Simulation summary

## Ga7P2As2Sb3 (I-4m2)
HSE06 hybrid DFT results
calculated band gap Eg: 0.84 eV

## In2Ga3N2As3 (Imm2)
MACE-MPA-0 (machine-learned potential) results
remark: doubtful: it relaxed to a cell whose proportions differ from the given one's by over 8%
incompressibility: 74 GPa

## Rb2PbCd2Se4 (C2/m), under uniaxial strain of +3% in the [010] direction
r2SCAN meta-GGA results
wavenumber of the lowest-lying optical phonon at the Brillouin zone centre (negative if imaginary): 24.94 cm-1
mean electronic dielectric constant ε∞: 5.657
isotropically averaged refractive index n(λ → ∞): 2.379

## BaCaBeSb2 (Cmc2_1), at 1.5 GPa
r2SCANh+SOC results
calculated band gap Eg: 0.58 eV